Simulation summary

| Formula | Symmetry | Method | Result |
|---|---|---|---|
| SnRu5Ta4 | P4/mmm | r2SCAN | occupation n_5d per Ta atom 3.8; occupied Ta 5d band center relative to the Fermi level -3.67 eV; occupation n_4d per Ru atom 7.4; occupied Ru 4d band center relative to the Fermi level -3.53 eV; occupation n_5s per Sn atom 1.2; occupied Sn 5s band center relative to the Fermi level -9.34 eV |
| ZnCuRu2Sc4 | R-3m | r2SCAN | volume-normalised absorption cross-section of a small spherical particle in water over 400–700 nm 17 μm²/μm³; volume-normalised absorption cross-section of a small spherical particle in water over 700–1350 nm 6.7 μm²/μm³ |
| Y3CaBa3Te8 | R-3m | r2SCAN+rVV10 | bare plasma frequency ωpl 2.12 eV; rms band velocity at the Fermi level 5.11 ×10⁵ m/s; bulk resistivity × electron mean free path 56.2 ×10⁻¹⁶ Ω m²; smallest principal plasma frequency 2.06 eV; plasma frequency along the direction where it is highest 2.15 eV; ρ0λ along the best axis 54.9 ×10⁻¹⁶ Ω m² |
| MgMn2(PO4)2F2 | P1 | r2SCAN+U | Bader volume averaged over Mg sites 5.2 Å3; Bader volume averaged over Mn sites 7.7 Å3; Bader volume averaged over P sites 2.8 Å3; Bader volume averaged over O sites 14.9 Å3; Bader volume averaged over F sites 13.0 Å3 |